{"compound": "gaseous ZrHF⁻", "system": "doublet, anion of: fluorohydridozirconium", "method": "PBE0-D3(BJ)//ωB97X-D3(BJ)", "ΔE_elec (quartet − doublet) [eV]": 0.12}
{"compound": "gaseous TiCp(NH2)⁻", "system": "doublet, anion of: amido(cyclopentadienyl)titanium", "method": "B2GP-PLYP-D3(BJ)//ωB97X-D3(BJ)", "remark": "a ground state's spin is unsure; more diffuse functions might bind the anion more; the ion is at best metastable", "ΔE_elec (quartet − doublet) [eV]": 0.24}
{"compound": "gaseous TiCl(NH2)⁻", "system": "doublet, anion of: amidochlorotitanium", "method": "PBE0-D3(BJ)//ωB97X-D3(BJ)", "ΔE_elec (quartet − doublet) [eV]": 0.02}
{"compound": "gaseous Rh(Me-amd)⁺", "system": "doublet, cation of: (N,N'-dimethylacetamidinato)rhodium", "method": "ωB97M-V//ωB97X-D3(BJ)", "ΔE_elec (quartet − doublet) [eV]": 0.44}
{"compound": "gaseous RuCpCl⁻", "system": "doublet, anion of: chloro(cyclopentadienyl)ruthenium", "method": "B2GP-PLYP-D3(BJ)//ωB97X-D3(BJ)", "remark": "a ground state's spin is unsure", "ΔE_elec (quartet − doublet) [eV]": 0.32}
{"compound": "gaseous TaCl(OMe)", "system": "name: chloro(methoxo)tantalum", "method": "PBE0-D3(BJ)//ωB97X-D3(BJ)", "remark": "a ground state's spin is unsure", "ΔE_elec (quartet − doublet) [eV]": -0.14}
{"compound": "gaseous WF3(NH2)⁻", "system": "doublet, anion of: amidotrifluorotungsten", "method": "B2GP-PLYP-D3(BJ)//ωB97X-D3(BJ)", "ΔE_elec (quartet − doublet) [eV]": 0.25}
{"compound": "gaseous RhH⁻", "system": "doublet, anion of: rhodium monohydride", "method": "B2GP-PLYP-D3(BJ)//ωB97X-D3(BJ)", "remark": "spin-contaminated", "ΔE_elec (quartet − doublet) [eV]": 0.47}